DFT results

Q: What does r2SCAN+rVV10 give for an SnS-type monolayer of SiGeSeTe (Si and Se above, Ge and Te below) (lowest form kept from a search in a 2×2 cell, on the polar form's lattice, space group P1) (remark: not checked against measurements; only roughly relaxed, and may have returned to the polar or another known form)?
A: The magnitude of the dipole potential step across it is 0.48 V and the thickness d (outermost atomic plane to outermost atomic plane) is 3.76 Å.